| Compound | Space group | Case | Method | Remark | Net moment [μB/atom] |
|---|---|---|---|---|---|
| tetragonal Pu2Ni2In intermetallic | P4/mbm, no. 127 | (1 0 0) surface plane, 7.1 Å thick film | DFT-PBEsol | not the ground state | 2.1 |
| K2NiCl4 | I4/mmm | (100) surface, 11.8 Å film | r2SCAN+rVV10 | - | 0.3 |
| orthorhombic Fe3PtPd2 intermetallic | Pmmm, no. 47 | (1 1 0) surface plane, 6.5 Å thick film | BEEF-vdW | - | 1.7 |
| NiCuTe | - | (001) film, about 12 Å thick (on the ordered crystal's own axes), with Mn for the outermost Cu | DFT-PBEsol | - | 0.7 |
| Mn2FeCo intermetallic | - | (11-20) thin film, roughly 7 Å in thickness, outermost Mn sites occupied by Ti | DFT (LDA) | doubtful | 0.7 |
| PaCl4 | I41/amd | (001) surface, 9.4 Å film | HISS | - | 0.2 |
| cubic Y2RuCo intermetallic | Fm-3m, no. 225 | (1 1 0) surface plane, 7.1 Å thick film | WC | - | 0.3 |
| tetragonal ErV2Ga4 intermetallic | I4/mmm, no. 139 | (1 0 0) surface plane, 9.8 Å thick film | DFT-PBEsol | - | 0.4 |
| monoclinic RbTiSe2 (rubidium titanium selenide) | C2/c, no. 15 | (0 0 1) surface plane, 5.5 Å thick film | GAM | - | 0.2 |
| tetragonal FePt2Ni intermetallic | I-4m2, no. 119 | - | DFT (r2SCAN) | - | 1.2 |
| monoclinic Li2Mn3Te4 (lithium manganese telluride) | Cm, no. 8 | - | DFT-PBEsol | - | 1.6 |
| Na2Cu2CrTe4 | C2/m | - | hybrid DFT (HSE06) | - | 0.3 |
| Pd3NiZn2 | Cmmm | (010) surface, 12.7 Å film | HISS | - | 0.2 |
| cubic Rb2RuI6 (rubidium ruthenium iodide) | Fm-3m, no. 225 | (1 1 1) surface plane, 6.4 Å thick film | WC | - | 0.2 |
| SrNiF4 (strontium nickel fluoride) | - | (010) thin film, film thickness ~7 Å, plane indexed on the ordered lattice | BEEF-vdW | not the ground state | 0.3 |
| (1 0 0) tetragonal NdRh2B2C surface | I4/mmm, no. 139 | 3.8 Å thick film | DFT-PBEsol | - | 0.5 |